crystal  space group  case  functional  remark  result
RhSn2  Cmce  r2SCAN structure, axes b < c < a  r²SCAN  -  ballistic conductance per area (across the (111) plane) 0.374 ×10¹⁵ S/m²
Heusler GaPd2Sc  -  r2SCAN structure  LAK  the lattice has imaginary phonons at 295 K in one or more functionals  ballistic conductance per area (across the (001) plane) 0.721 ×10¹⁵ S/m²; ballistic conductance per area (across the (110) plane) 0.793 ×10¹⁵ S/m²; ballistic conductance per area (across the (111) plane) 0.848 ×10¹⁵ S/m²
Ru2CaAs2  I4/mmm, No. 139  r2SCAN structure  r2SCAN + SOC  -  ballistic conductance per area (across the (001) plane) 0.436 ×10¹⁵ S/m²; ballistic conductance per area (across the (100) plane) 0.323 ×10¹⁵ S/m²; ballistic conductance per area (across the (110) plane) 0.311 ×10¹⁵ S/m²; ballistic conductance per area (across the (101) plane) 0.339 ×10¹⁵ S/m²; ballistic conductance per area (across the (111) plane) 0.322 ×10¹⁵ S/m²
PdYGe  Imm2, No. 44  r2SCAN structure, axes a < c < b  r2SCAN + SOC  -  ballistic conductance per area (across the (001) plane) 0.209 ×10¹⁵ S/m²; ballistic conductance per area (across the (100) plane) 0.419 ×10¹⁵ S/m²; ballistic conductance per area (across the (010) plane) 0.197 ×10¹⁵ S/m²; ballistic conductance per area (across the (110) plane) 0.413 ×10¹⁵ S/m²; ballistic conductance per area (across the (101) plane) 0.380 ×10¹⁵ S/m²; ballistic conductance per area (across the (011) plane) 0.212 ×10¹⁵ S/m²